Computed values

Compound & System & Theory & net atomic charge of titanium in the Hirshfeld scheme [e] & Lowest Hirshfeld partial charge on any Cl atom [e] & Most positive Cl net atomic charge by Hirshfeld partitioning [e] & q$_{Hirsh}$(N,N'-dimethylacetamidinate) [e] & Spin population (Hirshfeld) of the titanium atom & Least positive Hirshfeld spin population of any chlorine atom \\
\hline
gaseous TiCl3(Me-amd)⁻ & doublet, anion of: trichloro(N,N'-dimethylacetamidinato)titanium & ωB97X-D3(BJ) & 0.30 & -0.38 & -0.33 & -0.25 & 0.90 & 0.00 \\